Simulation summary

Calculations on one helium atom introduced into the amorphous WN structure (in one cell, at the highest saddle of the easiest endless path, with nearby atoms W 1.90, W 2.03, N 2.11, N 2.17 Å away) with DFT-r2SCAN (remark: a learned potential made the glass; no mode is imaginary here, as the unstable one also moves the host) yield a ν_min of the three He modes (host fixed) of 105 1/cm, an intermediate of the three vibrational eigenfrequencies of the He atom in a static host of 669 1/cm and a He vib. freq. (highest of 3, fixed host) of 810 1/cm.